HSE06 gives Ba3GeS4 in Pmn21 a magnetic moment per atom of 0.0 μ_B/atom.

r2SCAN+rVV10 gives In4SbSe3 in I4/mmm a magnetic moment per atom of 0.0 μ_B/atom.

r²SCAN predicts that CeCu4Ag intermetallic in F-43m (remark: the magnetic order is undecided) has a magnetic moment per atom of 0.1 μ_B/atom.

r2SCAN+rVV10 predicts that BaRuP2O7 in P21/c has a magnetic moment per atom of 0.0 μ_B/atom.

r2SCAN+rVV10 gives Cs6CdCl8 (cesium cadmium chloride) in Fm-3m a magnetic moment per atom of 0.0 μ_B/atom.

r²SCAN gives CaYNi4Si4 in Cmmm a magnetic moment per atom of 0.0 μ_B/atom.

r2SCANh predicts that TlCu4Mg8Al3Se16 in P-4m2 has a magnetic moment per atom of 0.0 μ_B/atom.

r2SCAN+rVV10 gives CsSc2Zr5N8 (cesium scandium zirconium nitride) in P-6m2 a magnetic moment per atom of 0.0 μ_B/atom.

HSE06 predicts that AgCu2SbS4 in I-4 has a magnetic moment per atom of 0.0 μ_B/atom.

r2SCAN+rVV10 gives Cs2RbIn2AlSe6 in C2 a magnetic moment per atom of 0.0 μ_B/atom.

r²SCAN gives Na2BaAl4Si4 (sodium barium aluminum silicide) in I4/mmm a magnetic moment per atom of 0.0 μ_B/atom.

r2SCAN+rVV10 predicts that BiIn3S6 (bismuth indium sulfide) in C2/m has a magnetic moment per atom of 0.0 μ_B/atom.

HSE06 predicts that Rb2PdS (rubidium palladium sulfide) in Cmcm has a magnetic moment per atom of 0.0 μ_B/atom.

r²SCAN predicts that BiCu16Hg8Si7Te31I in Cm has a magnetic moment per atom of 0.0 μ_B/atom.

r2SCAN+rVV10 gives KPrSe2 (potassium praseodymium selenide) in R-3m (remark: 4f moments left out) a magnetic moment per atom of 0.0 μ_B/atom.

r²SCAN gives La2Ti3O9 in C2/m a magnetic moment per atom of 0.0 μ_B/atom.

r2SCAN+rVV10 predicts that CsCuZrSe3 in Cmcm has a magnetic moment per atom of 0.0 μ_B/atom.

r²SCAN predicts that Ca7Pb2Ge7F48 in P1 has a magnetic moment per atom of 0.0 μ_B/atom.

r²SCAN gives Ni3Rh2AgGa4Bi in Cmcm a magnetic moment per atom of 0.0 μ_B/atom.

r²SCAN predicts that CsCo24Ge26 in P6/mmm has a magnetic moment per atom of 0.0 μ_B/atom.

r2SCAN+rVV10 predicts that YSc2In3Se6 (yttrium scandium indium selenide) in P63/mcm has a magnetic moment per atom of 0.0 μ_B/atom.

HSE06 predicts that BaHf3V8O24 in P-1 (remark: the magnetic order is undecided) has a magnetic moment per atom of 0.2 μ_B/atom.

r²SCAN gives MnP-type molybdenum monoarsenide in Pnma a magnetic moment per atom of 0.0 μ_B/atom.

r²SCAN predicts that LiLaCo26Ni14Al4B12 in R3m has a magnetic moment per atom of 0.7 μ_B/atom.

r2SCAN+rVV10 gives metallic silver in P-31m a magnetic moment per atom of 0.0 μ_B/atom.

r2SCAN+rVV10 gives Ac3AuSiSe7 in P63 a magnetic moment per atom of 0.0 μ_B/atom.

r2SCAN+rVV10 gives ScHfBi2 intermetallic in P-3m1 a magnetic moment per atom of 0.0 μ_B/atom.

r2SCAN+rVV10 gives HfMoCo2Si2 (hafnium molybdenum cobalt silicide) in Pmc21 (remark: the magnetic order is undecided) a magnetic moment per atom of 0.0 μ_B/atom.

r²SCAN gives CrIr3 in Pm-3m a magnetic moment per atom of 0.3 μ_B/atom.

r2SCAN+U gives HP-vanadyl diphosphate a magnetic moment per atom of 0.0 μ_B/atom.

r²SCAN predicts that Ru7RhB16 (ruthenium rhodium boride) in Imm2 has a magnetic moment per atom of 0.0 μ_B/atom.

HSE06 gives LiCuHgHfO4 in P2/m a magnetic moment per atom of 0.0 μ_B/atom.